First-principles data

compound; case; theory; remark; ΔG of the reactant complex vs. separated reactants (25 °C) [kJ mol⁻¹]; first transition-state free energy referenced to the reactants at infinite separation (silicon–oxygen bond formation, 25 °C) [kJ mol⁻¹]; ΔG for forming the first intermediate, an adduct, from the separate reactants at 25 °C [kJ mol⁻¹]; relative free energy of the second transition structure (H transfer) at 25 °C, with the sum of the isolated reactants set to zero [kJ mol⁻¹]; second-intermediate free energy referenced to the free reactants (adduct, 25 °C) [kJ mol⁻¹]; ΔG_PC relative to isolated reactants (T = 25 °C) [kJ mol⁻¹]
the aqueous cleavage of the Si-O bond of Si(OH)2-O in the ring Si(OH)2O(SiH2O)3 (a cluster model of SiO2) by H3PO4; 3 further explicit waters, etchant at 1 mol/L, associative path; ωB97M-V/SMD//B3LYP-D4; this method missed its lab check; 25.4; 58.7; 52.3; 72.5; 59.2; 28.5